Calculated properties

At the r2SCAN level, orthorhombic NbNi<sub>5</sub>Pt<sub>6</sub> (Cmmm) shows a V/N of 14 A^3/atom.